According to r2SCAN with HSE06's shift, amorphous Ge41Se59 (remark: a learned potential made the glass; this method failed a lab check: Tauc gap, between like materials) has a computed E$_{Tauc}$ of 1.26 eV. At the r2SCAN with HSE06's shift level, a-Te-S-Se-Si (27 at.% S, 23 at.% Se and 22 at.% Si, balance Te) (remark: a learned potential made the glass; this method failed a lab check: Tauc gap, between like materials) shows a computed E$_{Tauc}$ of 1.18 eV. According to r2SCAN with HSE06's shift, a-SiMgAlSrON (24.4 at.% Si, 7.1 at.% Mg, 4.7 at.% Al, 3.1 at.% Sr, 49.7 at.% O and 10.9 at.% N) (remark: a learned potential made the glass) has a computed E$_{Tauc}$ of 5.69 eV and a refractive index n at λ = 633 nm of 1.648. At the r2SCAN with HSE06's shift level, amorphous La92Al8 oxide (remark: a learned potential made the glass) shows a computed E$_{Tauc}$ of 5.01 eV and a refractive index n at λ = 633 nm of 2.056. According to r2SCAN with HSE06's shift, amorphous zirconium lanthanum silicon oxide (Zr$_{0.58}$La$_{0.3}$Si$_{0.12}$O$_{1.85}$) (remark: a learned potential made the glass) has a computed E$_{Tauc}$ of 5.27 eV and a refractive index n at λ = 633 nm of 2.069. At the r2SCAN with HSE06's shift level, a-SiBON (22 at.% Si, 15.9 at.% B, 51 at.% O and 11.2 at.% N) (remark: a learned potential made the glass) shows a computed E$_{Tauc}$ of 5.67 eV and a refractive index n at λ = 633 nm of 1.558. According to r2SCAN with HSE06's shift, a-Te-Ge-Se (18 at.% Ge and 16 at.% Se, balance Te) (remark: a learned potential made the glass; this method failed a lab check: Tauc gap, between like materials) has a computed E$_{Tauc}$ of 0.724 eV. According to r2SCAN with HSE06's shift, a-Se-As-Ga (33 at.% As and 12 at.% Ga, balance Se) (remark: a learned potential made the glass; this method failed a lab check: Tauc gap, between like materials) has a computed E$_{Tauc}$ of 1.51 eV.